DFT results

TiNbCo4 [F-43m], W-on-Nb substitution, 1/4 substitution by LAK (remark: doubtful) → total spin magnetic moment of the cell 29.65 Bohr magnetons
In3AlP2As2 [R3m], Ge-on-P substitution (next to 1 Al and 3 In), dopant: Ge, 25% by rVV10 (remark: doubtful) → total spin magnetic moment of the cell 0.002 Bohr magnetons, highest spin moment of any atom 0.001 Bohr magnetons
ordered KCl0.8Br0.2 [R-3m], Sr-on-K substitution (site 2 of 3), dopant: Sr, 20% by PBE+D2 (remark: doubtful) → total spin magnetic moment of the cell 0.019 Bohr magnetons, highest spin moment of any atom 0.006 Bohr magnetons
CaMg3H8 [Immm], neutral H-site vacancy (next to 1 Ca, 1 H and 2 Mg), periodic cell with 24 atoms by PBE → total spin magnetic moment of the cell 1 Bohr magnetons, highest spin moment of any atom 0.404 Bohr magnetons
PbSn3O8 [Cmmm], neutral Sn vacancy (site 1 of 2), 24-atom cell by vdW-DF-cx → total spin magnetic moment of the cell 4 Bohr magnetons, highest spin moment of any atom 0.656 Bohr magnetons
K6Si2O7 [P21/c], neutral K-site vacancy (site 1 of 3), periodic cell with 30 atoms by PBEsol → total spin magnetic moment of the cell 1 Bohr magnetons, highest spin moment of any atom 0.088 Bohr magnetons
Ba2ZrSnO6 [P4/mmm], Ga substituting for Sn, 1 in 4 by PBEsol (remark: doubtful: the moment doesn't fit the electron count, so bands are partly filled on this k-mesh) → total spin magnetic moment of the cell 0.620 Bohr magnetons, highest spin moment of any atom 0.057 Bohr magnetons
Ga7FeSe8 [P3m1], closely spaced dopants by PBEsol → total spin magnetic moment of the cell 6.04 Bohr magnetons, highest spin moment of any atom 2.531 Bohr magnetons
HfZrGeSnO8 [I-4], Al-on-Sn substitution, 1/4 substitution by r²SCAN+rVV10 → total spin magnetic moment of the cell 1 Bohr magnetons, highest spin moment of any atom 0.108 Bohr magnetons
AlBN2 [Cm], Cd-on-Al substitution, dopant: Cd, 12.5% by vdW-DF2 (remark: doubtful: a missing or small moment may come from starting with too little spin, or none) → total spin magnetic moment of the cell 0.000 Bohr magnetons, highest spin moment of any atom 0.000 Bohr magnetons
demicheleite-(Br) (bismuth sulfobromide), Te-on-Br substitution, dopant: Te, 25% by PBE+D3(BJ) → total spin magnetic moment of the cell 1 Bohr magnetons, highest spin moment of any atom 0.321 Bohr magnetons
Li4SiO4 [P-1], neutral Li vacancy (site 1 of 4), 54-atom cell by PBE → total spin magnetic moment of the cell 1 Bohr magnetons, highest spin moment of any atom 0.127 Bohr magnetons
MgZn2O3 [P3m1], neutral Zn-site vacancy (site 4 of 4), periodic cell with 36 atoms by PBEsol (remark: doubtful: the moment doesn't fit the electron count, so bands are partly filled on this k-mesh) → total spin magnetic moment of the cell 1.279 Bohr magnetons, highest spin moment of any atom 0.251 Bohr magnetons
4H-Ge [P63/mmc], neutral Ge interstitial, 32-atom cell by r2SCAN (remark: doubtful: the moment doesn't fit the electron count, so bands are partly filled on this k-mesh) → total spin magnetic moment of the cell 0.655 Bohr magnetons, highest spin moment of any atom 0.116 Bohr magnetons
BaSrZr2O6 [I-42m], Nb-on-Zr substitution, 1/8 substitution by r2SCAN (remark: doubtful: the moment doesn't fit the electron count, so bands are partly filled on this k-mesh) → total spin magnetic moment of the cell 0.633 Bohr magnetons, highest spin moment of any atom 0.218 Bohr magnetons
Al5PAs3Sb [R3m], neutral As-site vacancy (site 1 of 3), periodic cell with 70 atoms by PBEsol (remark: doubtful) → total spin magnetic moment of the cell 0.400 Bohr magnetons, highest spin moment of any atom 0.020 Bohr magnetons